1. spinel Si2GeN4: HSE06@PBE calculated band-gap energy 4.6 eV
2. WSiC2 (P3m1, no. 156), Ga-on-Si substitution (site 2 of 2), 1 in every 8 substituted: GGA-PBE lattice parameter along the a axis 3.144 Å, c 11.08 Å, doped-site bond distance d_avg, averaged over the 4 nearest neighbours 2.041 Å, change in average atomic volume 1.273 %
3. ordered In0.75Ga0.25N (Pm, no. 6), Cd-on-Ga substitution, 1 in every 4 substituted: r²SCAN calculated largest energy gap near the Fermi level 0.350 eV, calculated highest occupied to lowest unoccupied eigenvalue gap 0.000 eV
4. InBP2 (R3m, no. 160), (11-20) slab, 3.7 Å slab: PW91 electron affinity (EA) 4.2 eV